Calculated properties

r2SCAN meta-GGA gives Sc₂Co₃Rh (P6₃/mmc) an interband contribution to ε_2 at 3 eV of 17 and an interband contribution to ε_2 at 5 eV of 8.9.
r²SCAN+rVV10 gives AuSn₂GeTe₄ (P2/m) an interband contribution to ε_2 at 0.5 eV of 28, an interband contribution to ε_2 at 0.75 eV of 68, an interband contribution to ε_2 at 1 eV of 80, an interband contribution to ε_2 at 1.25 eV of 61, an interband contribution to ε_2 at 1.5 eV of 44 and an interband contribution to ε_2 at 2 eV of 34.